Calculated properties

When the initial uptake of Mo(CO)6 with no inhibitor on Si0.5Ge0.5(100)-(2×1), with one H on each dimer atom versus amorphous SiO2 with 4.1 OH per nm² (precursor at 10 Pa) is calculated with transition-state theory on ωB97M-V//r2SCAN+rVV10 (no better than guessing on published processes) (remark: r2SCAN+rVV10 missed its lab check on sticking probabilities; first steps on ideal surfaces, not a film's selectivity; one patch of a glass that a learned potential made; the slab has a lower form; this approach missed its lab check on selectivity), the log10 of the uptake rate on H-terminated SiGe over that on SiO2 (150 °C) is -6.0, the log10 of the uptake rate on H-terminated SiGe over that on SiO2 (250 °C) is -4.6 and the log10 of the uptake rate on H-terminated SiGe over that on SiO2 (350 °C) is -3.6.